Task: estimate the rVV10 result for Nb2ReS4Se2 (P3m1).
Answer: density of electronic states g(E) within roughly 0.2 eV on either side of the Fermi level 0.801 states/eV per atom and largest local magnetic moment (spin contribution) 0.401 μB

Q: What does DFT (PBEsol) give for magnesium cadmium zinc telluride (MgCd5ZnTe7) (R3m, No. 160) (+1% uniaxial strain along [11-20])?
A: The calculated energy band gap is 0.73 eV.